First-principles data

r2SCAN meta-GGA gives La2Mg6Si3 (space group P-62m) a Re ε_r at 633 nm wavelength of 3.0 and an imaginary part of the dielectric function at 633 nm of 33.
r2SCAN meta-GGA predicts that MgNb5O8 (space group P4/m) has a reflectance at 450 nm of 40 %, a reflectance at 550 nm of 41 %, a reflectance at 633 nm of 35 % and a reflectance at 650 nm of 35 %.
r2SCAN meta-GGA predicts that Zr3RuRh2 (space group P4/mmm) has a wavelength of the reflectance dip of 520 nm and a R at the reflectance dip of 39 %.
r2SCAN meta-GGA gives CuZn2Ga (space group Cmcm) a Cu 3d partial density of states at the Fermi level per eV per Cu atom of 0.12, a Zn 3d partial density of states at the Fermi level per eV per Zn atom of 0.010, a Ga 4s partial density of states at the Fermi level per eV per Ga atom of 0.13 and a Ga 4p partial density of states at the Fermi level per eV per Ga atom of 0.36.
r2SCAN meta-GGA predicts that LiMgGa4 (space group P-6m2) has a (ρλ)_max (worst transport axis) of 16.5 ×10⁻¹⁶ Ω m².
r2SCAN meta-GGA predicts that LaY2Ir7Cu2 (space group R-3m) has a La 5d partial density of states at the Fermi level per eV per La atom of 0.26, a La 4f partial density of states at the Fermi level per eV per La atom of 0.047, an Y 4d partial density of states at the Fermi level per eV per Y atom of 0.23, an Ir 5d partial density of states at the Fermi level per eV per Ir atom of 0.78 and a Cu 3d partial density of states at the Fermi level per eV per Cu atom of 0.20.
r2SCAN+U predicts that CoZrF6 (space group R-3m) has a magnetic moment of 0.00 Bohr magnetons per atom.
r2SCAN meta-GGA predicts that LaScNi2Al4 (space group Amm2) has a Ni–Al nearest-neighbor distance of 2.41 Å, a Sc–Ni nearest-neighbor distance of 2.72 Å and a La–Ni nearest-neighbor distance of 2.80 Å.
r2SCAN meta-GGA predicts that SrCaGe (space group Pnma) has an energy separation ΔE to the next valence band of 0.00 eV.
HSE06 hybrid DFT gives SrIn2S4 (space group Fddd) a computed smallest direct gap of 3.25 eV and a computed electronic band gap E_g with SOC included of 3.21 eV.
r2SCAN+rVV10 shifted to the HSE06 gap gives CsK2Cu3P2 (space group R-3m) a RI at 589 nm (polarization ⊥ c) of 3.32 and a RI at 589 nm (along c) of 2.79.
r2SCAN+U predicts that Ba3Ta2VO9 (space group P-3m1) has a magnetic moment of 0.00 Bohr magnetons per atom.